DFT results

Calculations on the asymmetric Σ75 grain boundary (3 -4 0)/(2 -11 10) (52.2°) of Ir (fcc) with O at the interface (lowest configuration found in the search, areal density 3.61 solute atoms/nm²) with r2SCAN meta-GGA (remark: not checked against measurements; the solute changed the boundary's structure) yield an average segregation energy per solute atom, referenced to the solute's most stable site in bulk Ir (negative = bound) of -2.32 eV.